{"compound": "CoCrP2Sr", "space_group": "I-4m2", "method": "r²SCAN", "elastic constant C11 [GPa]": 154, "elastic constant C12 [GPa]": 16.6, "elastic constant C13 [GPa]": 48.3, "elastic constant C33 [GPa]": 87.4, "elastic constant C44 [GPa]": 38.7, "elastic constant C66 [GPa]": 69.7}
{"compound": "β-MgMoO4", "method": "r²SCAN", "elastic constant C46 [GPa]": -11.4}
{"compound": "kesterite BeCu2Se4Sn", "method": "r²SCAN", "elastic constant C11 [GPa]": 95.1, "elastic constant C12 [GPa]": 54.4, "elastic constant C13 [GPa]": 54.5, "elastic constant C33 [GPa]": 94.3, "elastic constant C44 [GPa]": 41.9, "elastic constant C66 [GPa]": 42.4}
{"compound": "C11H12CoN2O4", "space_group": "P-1", "method": "r2SCAN+rVV10", "elastic constant C24 [GPa]": -6.6, "elastic constant C25 [GPa]": 0.8, "elastic constant C26 [GPa]": 3.9, "elastic constant C34 [GPa]": -4.1, "elastic constant C35 [GPa]": 4.9, "elastic constant C36 [GPa]": -0.2}
{"compound": "RhSmZn", "space_group": "Pnma", "method": "r²SCAN", "elastic constant C44 [GPa]": 46.7, "elastic constant C55 [GPa]": 29.9, "elastic constant C66 [GPa]": 29.3}
{"compound": "Bi3IrO7", "space_group": "P-1", "method": "r²SCAN", "elastic constant C24 [GPa]": 12.0, "elastic constant C25 [GPa]": -6.3, "elastic constant C26 [GPa]": -23.9, "elastic constant C34 [GPa]": 24.5, "elastic constant C35 [GPa]": 14.3, "elastic constant C36 [GPa]": -15.3}
{"compound": "Al2GaLa5", "space_group": "I4/mcm", "method": "r²SCAN", "elastic constant C11 [GPa]": 84.9, "elastic constant C12 [GPa]": 21.3, "elastic constant C13 [GPa]": 32.0, "elastic constant C33 [GPa]": 49.8, "elastic constant C44 [GPa]": 23.4, "elastic constant C66 [GPa]": 21.7}
{"compound": "S5Sc6", "space_group": "C2/m", "method": "r²SCAN", "elastic constant C11 [GPa]": 161, "elastic constant C12 [GPa]": 55.8, "elastic constant C13 [GPa]": 70.1, "elastic constant C22 [GPa]": 163, "elastic constant C23 [GPa]": 68.2, "elastic constant C33 [GPa]": 149}
{"compound": "Au2Mg3Zn7", "space_group": "R-3m", "method": "r²SCAN", "elastic constant C11 [GPa]": 142, "elastic constant C12 [GPa]": 62.5, "elastic constant C13 [GPa]": 51.7, "elastic constant C33 [GPa]": 184, "elastic constant C44 [GPa]": 41.7, "elastic constant C14 [GPa]": 2.2}
{"compound": "AuGaTe2", "space_group": "I-42d", "method": "r2SCAN+rVV10", "elastic constant C11 [GPa]": 75.3, "elastic constant C12 [GPa]": 48.5, "elastic constant C13 [GPa]": 48.3, "elastic constant C33 [GPa]": 71.4, "elastic constant C44 [GPa]": 28.2, "elastic constant C66 [GPa]": 30.8}
{"compound": "ThPb3", "space_group": "Pm-3m", "method": "r²SCAN", "elastic constant C11 [GPa]": 72.2, "elastic constant C12 [GPa]": 59.8, "elastic constant C44 [GPa]": 25.6}
{"compound": "La2Ga2Ge", "space_group": "Cmcm", "method": "r²SCAN", "elastic constant C44 [GPa]": 45.7, "elastic constant C55 [GPa]": 66.3, "elastic constant C66 [GPa]": 42.5}
{"compound": "As2GeK2", "space_group": "Ibam", "method": "r2SCAN+rVV10", "elastic constant C44 [GPa]": 2.9, "elastic constant C55 [GPa]": 10.6, "elastic constant C66 [GPa]": 10.6}
{"compound": "F6K3V", "space_group": "C2/m", "method": "r2SCAN+U", "remark": "elastically unstable", "elastic constant C44 [GPa]": -2.6, "elastic constant C55 [GPa]": 20.1, "elastic constant C66 [GPa]": 3.6, "elastic constant C15 [GPa]": 5.3, "elastic constant C25 [GPa]": -6.1, "elastic constant C35 [GPa]": -9.3}
{"compound": "B3O5Tl", "space_group": "C2/c", "method": "r²SCAN", "elastic constant C44 [GPa]": 43.6, "elastic constant C55 [GPa]": 63.4, "elastic constant C66 [GPa]": 82.0, "elastic constant C15 [GPa]": -58.4, "elastic constant C25 [GPa]": -27.2, "elastic constant C35 [GPa]": -34.6}
{"compound": "Pd4Pt3Ti", "space_group": "Immm", "method": "r²SCAN", "elastic constant C44 [GPa]": 97.0, "elastic constant C55 [GPa]": 112, "elastic constant C66 [GPa]": 108}
{"compound": "C4H12ORe", "space_group": "C2/c", "method": "r2SCAN+rVV10", "elastic constant C11 [GPa]": 21.2, "elastic constant C12 [GPa]": 6.9, "elastic constant C13 [GPa]": 5.6, "elastic constant C22 [GPa]": 20.7, "elastic constant C23 [GPa]": 7.8, "elastic constant C33 [GPa]": 21.3}
{"compound": "C8H4O4Sn", "space_group": "C2", "method": "r2SCAN+rVV10", "elastic constant C11 [GPa]": 61.8, "elastic constant C12 [GPa]": 10.5, "elastic constant C13 [GPa]": 12.0, "elastic constant C22 [GPa]": 20.5, "elastic constant C23 [GPa]": 12.5, "elastic constant C33 [GPa]": 18.6}
{"compound": "CuO8ScW2", "space_group": "P-1", "method": "r²SCAN", "elastic constant C11 [GPa]": 207, "elastic constant C12 [GPa]": 59.7, "elastic constant C13 [GPa]": 118, "elastic constant C22 [GPa]": 149, "elastic constant C23 [GPa]": 84.7, "elastic constant C33 [GPa]": 267}
{"compound": "CoCO3", "space_group": "Cmcm", "method": "r2SCAN+U", "elastic constant C44 [GPa]": 110, "elastic constant C55 [GPa]": 20.3, "elastic constant C66 [GPa]": 25.3}
{"compound": "Ir2Ni", "space_group": "Immm", "method": "r²SCAN", "elastic constant C44 [GPa]": 194, "elastic constant C55 [GPa]": 126, "elastic constant C66 [GPa]": 220}
{"compound": "FeO8S2", "space_group": "P1", "method": "r2SCAN+U", "elastic constant C11 [GPa]": 62.6, "elastic constant C12 [GPa]": 10.2, "elastic constant C13 [GPa]": 25.6, "elastic constant C22 [GPa]": 59.3, "elastic constant C23 [GPa]": 19.6, "elastic constant C33 [GPa]": 54.6}
{"compound": "AgBi2Sr2", "space_group": "C2/m", "method": "r2SCAN+rVV10", "elastic constant C11 [GPa]": 62.7, "elastic constant C12 [GPa]": 23.5, "elastic constant C13 [GPa]": 23.6, "elastic constant C22 [GPa]": 75.3, "elastic constant C23 [GPa]": 25.2, "elastic constant C33 [GPa]": 68.8}
{"compound": "CuGa2In", "space_group": "Cmcm", "method": "r²SCAN", "elastic constant C11 [GPa]": 104, "elastic constant C12 [GPa]": 52.9, "elastic constant C13 [GPa]": 61.2, "elastic constant C22 [GPa]": 102, "elastic constant C23 [GPa]": 68.8, "elastic constant C33 [GPa]": 86.8}
{"compound": "Ba2NbO4", "space_group": "I4/mmm", "method": "r²SCAN", "elastic constant C11 [GPa]": 228, "elastic constant C12 [GPa]": 67.4, "elastic constant C13 [GPa]": 79.7, "elastic constant C33 [GPa]": 191, "elastic constant C44 [GPa]": 41.6, "elastic constant C66 [GPa]": 58.8}
{"compound": "AgAu4V", "space_group": "Pmmm", "method": "r²SCAN", "elastic constant C44 [GPa]": 63.5, "elastic constant C55 [GPa]": 42.8, "elastic constant C66 [GPa]": 76.3}
{"compound": "C7H6Br2N4Zn", "space_group": "P21/c", "method": "r2SCAN+rVV10", "elastic constant C44 [GPa]": 4.8, "elastic constant C55 [GPa]": 11.1, "elastic constant C66 [GPa]": 5.0, "elastic constant C15 [GPa]": -3.9, "elastic constant C25 [GPa]": 2.2, "elastic constant C35 [GPa]": -8.1}
{"compound": "B3Hf2", "space_group": "Cmcm", "method": "r²SCAN", "elastic constant C44 [GPa]": 236, "elastic constant C55 [GPa]": 234, "elastic constant C66 [GPa]": 229}
{"compound": "BaIn2Te4", "space_group": "Cccm", "method": "r2SCAN+rVV10", "elastic constant C44 [GPa]": 10.9, "elastic constant C55 [GPa]": 12.1, "elastic constant C66 [GPa]": 17.3}
{"compound": "Sr2BiGaS5", "space_group": "Cmc21", "method": "r2SCAN+rVV10", "elastic constant C11 [GPa]": 109, "elastic constant C12 [GPa]": 32.4, "elastic constant C13 [GPa]": 35.2, "elastic constant C22 [GPa]": 71.5, "elastic constant C23 [GPa]": 41.2, "elastic constant C33 [GPa]": 69.4}
{"compound": "O6OsSr3", "space_group": "P-1", "method": "r²SCAN", "elastic constant C44 [GPa]": 65.3, "elastic constant C55 [GPa]": 50.3, "elastic constant C66 [GPa]": 52.8, "elastic constant C14 [GPa]": 10.9, "elastic constant C15 [GPa]": 8.6, "elastic constant C16 [GPa]": -18.8}
{"compound": "AlInMgY", "space_group": "Pmmm", "method": "r²SCAN", "elastic constant C11 [GPa]": 128, "elastic constant C12 [GPa]": 36.3, "elastic constant C13 [GPa]": 41.6, "elastic constant C22 [GPa]": 119, "elastic constant C23 [GPa]": 22.3, "elastic constant C33 [GPa]": 120}